{"compound": "Cs2SiF6", "space_group": "Fm-3m", "system": "(110) surface, 6.3 Å film", "method": "r2SCAN+rVV10", "ionization energy [eV]": 8.17}
{"compound": "(11-20) wurtzite aluminum antimonide surface", "space_group": "P63mc, hexagonal", "system": "slab thickness = 6.5 Å", "lab value": "AlSb (phase not stated): ionisation energy = 5.22 eV (photothreshold)", "method": "PBEsol", "ionization energy [eV]": 5.13}
{"compound": "W3Mo2", "space_group": "C2/m", "method": "PBEsol", "density of states within about 0.2 eV of the Fermi level [states/eV per atom]": 0.523}
{"compound": "2H-tungsten ditelluride", "system": "S substitutional on Te (S_Te), on 1 of 16 sublattice sites", "method": "LDA", "remark": "doubtful: it includes the strain energy of another functional's geometry", "substitution energy [eV]": -1.40}
{"compound": "HfSnSe3S", "space_group": "P1", "method": "HSE06", "computed band gap [eV]": 0.33}
{"compound": "PbSi2Ge3", "space_group": "P3m1, trigonal", "system": "neutral Ge self-interstitial (Ge_i), 24 atoms/cell", "method": "PBEsol", "density of states within about 0.4 eV of the Fermi level [states/eV per atom]": 0.221}
{"compound": "(11-20) 2H-silicon carbide surface", "system": "6.2 Å layer with hydrogen surface passivation", "method": "HSE06@PBE", "ionization energy [eV]": 5.93}
{"compound": "β-silicon nitride", "space_group": "P63/m, hexagonal", "lab value": "Si3N4 (amorphous): band gap = 5.0 eV (298 K)", "method": "HSE06", "computed band gap [eV]": 5.76}